We ran ωB97X-D3(BJ) on the gas-phase ligand exchange Ru(CH2CHCH2)2(cod) + SiH3N(CH3)2 → Ru(CH2CHCH2)(N(CH3)2)(cod) + SiH3CH2CHCH2 (cod: 1,5-cyclooctadiene) and found that its Ru-N distance (new bond in the first product) is 2.08 Å, its Ru-N Mayer bond order (new bond in the first product) is 0.69, its Hirshfeld charge on the Ru in the first product is 0.41 e, its Si-C distance (new bond in the second product) is 1.88 Å, its Si-C Mayer bond order (new bond in the second product) is 1.03 and its Hirshfeld charge on the Si in the second product is 0.31 e.